Ti3Nb3Pd2 (R32, no. 155) / MS0 / density of states within about 0.2 eV of the Fermi level 0.712 states/eV per atom
VMoMnGe (F-43m, no. 216) / DFT-r2SCAN (remark: not the ground state; doubtful) / density of states within about 0.2 eV of the Fermi level 0.550 states/eV per atom / mean Fermi velocity 2.728 10⁵ m/s / spin polarisation near the Fermi level -80.99 % / largest spin moment on one atom 2.697 μB
MgSc2Fe (P4/mmm, no. 123), -1% (001) biaxial strain / DFT-HSE06 / density of states within about 0.2 eV of the Fermi level 0.160 states/eV per atom / energy relative to the unstrained cell 2.060 meV/atom / mean in-plane stress, positive in tension -1.627 GPa
W2S3 (P2_1/m, no. 11) / DFT-HSE06 / density of states within about 0.2 eV of the Fermi level 0.165 states/eV per atom
UNi4In (F-43m, no. 216) / DFT-HSE06 / density of states within about 0.2 eV of the Fermi level 0.477 states/eV per atom / spin polarisation near the Fermi level -7.15 % / largest spin moment on one atom 1.870 μB
Cu4LiAl (C2/m, no. 12), -1% [001] uniaxial strain / DFT-HSE06 / density of states within about 0.2 eV of the Fermi level 0.237 states/eV per atom
Zn2GaGe (Pmma) / DFT (LDA) / density of states within about 0.2 eV of the Fermi level 0.332 states/eV per atom
CaCo5 (P6/mmm, no. 191) / LDA (VWN) / density of states within about 0.2 eV of the Fermi level 1.666 states/eV per atom / spin polarisation near the Fermi level -82.40 % / largest spin moment on one atom 1.695 μB
epsilon-Pu (Im-3m) / PBEsol+SOC (remark: not the ground state) / density of states within about 0.2 eV of the Fermi level 5.166 states/eV per atom / largest spin moment on one atom 4.844 μB / largest orbital moment on one atom, in size 1.988 μB / energy relative to the P21/m structure 959.6 meV/atom
NiGaSn2O6 (R3, no. 146) / DFT-r2SCAN / density of states within about 0.2 eV of the Fermi level 0.283 states/eV per atom / spin polarisation near the Fermi level -71.76 % / largest spin moment on one atom 1.505 μB
ordered Ti0.75Hf0.25C (Cmmm, no. 65), -1% (001) biaxial strain / rSCAN / density of states within about 0.2 eV of the Fermi level 0.131 states/eV per atom
La2V2Si3 (C2/m, no. 12) / DFT-PBEsol / density of states within about 0.2 eV of the Fermi level 0.952 states/eV per atom